DFT results

| compound | symmetry | case | theory | result |
|---|---|---|---|---|
| TiSSe | P3m1, trigonal | - | PBE+D3(BJ) | density of states within about 0.2 eV of the Fermi energy 0.251 states/eV per atom; ⟨v$_F$⟩ 3.682 10⁵ m/s |
| rock-salt TiN | Fm-3m | (001) surface, 4.2 Å film | r2SCAN | density of states within about 0.2 eV of the Fermi energy 0.536 states/eV per atom |